cubic InP (F-43m), substitutional Cd on the In site next to substitutional Se on the P site (Cd_In–Se_P), ground-state structure at each charge state q
functional: r2SCAN meta-GGA
lowest eigenvalue of the elastic dipole tensor in charge state 0 (positive for lattice expansion): 2.3 eV
intermediate eigenvalue of the elastic dipole tensor in charge state 0 (positive for lattice expansion): 2.9 eV
P1 in the 0 charge state (elastic dipole principal values ordered P1 ≥ P2 ≥ P3, positive for dilatation of the crystal): 2.9 eV